Calculated properties

compound	symmetry	case	functional	remark	atomic spin population (Voronoi partitioning) [electrons]
monoclinic HfO2	P21/c	Nb on Hf's site next to a vacancy of O, charge -3, spin 1, on the O site with 3 Hf at a mean 2.08 Å, about C1 symmetry, nucleus: Hf with 7 O at 2.04 to 2.26 Å, 3.85 Å from the atom with the most spin	DD-PBE0 on HSE06 geometries	the ground state is unsure	0.003
4H-carborundum	-	Tc incorporated on the Si sublattice, 4H polytype, charge 0, spin 1/2, on the quasi-cubic site of Si, about C1 symmetry, nucleus: Si with 4 C at 1.88 to 1.89 Å, 3.09 Å from the atom with the most spin, mean of 2 alike	r2SCAN on HSE06 geometries	-	0.017